r²SCAN run on Si at the Σ9 (114)[1-10] symmetric tilt grain boundary in bcc Mo, substituting for Mo, 1.19 solute atoms per nm² finished: minimum Si-Mo internuclear distance = 2.54 angstrom, Bader charge on the silicon solute = -0.72 e, dilation normal to the GB plane relative to the clean GB = -0.06 angstrom